1. P4 Pr3 Rb3 S16 (space group P1̄, no. 2), sulfur interstitial: r²SCAN+rVV10 with HSE06 band edges unpaired-electron count n_unp at a net charge of +2 0.00, unpaired-electron count n_unp at a net charge of +1 1, unpaired-electron count n_unp at a net charge of 0 0.00, unpaired-electron count n_unp at a net charge of -2 0.00
2. In5 Rb1 S8 (space group C2/m, no. 12), magnesium atom occupying an indium lattice site, Wyckoff position 2d (0, 0.5, 0.5), growth conditions most favorable for the defect: r²SCAN with HSE06 band edges formation energy at the VBM for charge state +1 0.82 eV, formation energy at the VBM for charge state -1 1.74 eV
3. L21 Co₂TiGe(100), terminated by TiGe over 2 Co and, on the other side, terminated by 2 Co over TiGe: DFT (r2SCAN) γ_avg 2.55 J/m2, half the trace of the mean surface stress tensor (tensile positive) 3.6 N/m
4. RbAuSe (space group Cmcm), N on Se's site, in the growth that favours it most: r²SCAN+rVV10 with HSE06 band edges formation energy at the VBM for charge state +1 3.85 eV, formation energy at the VBM for charge state 0 3.53 eV, formation energy at the VBM for charge state -1 5.22 eV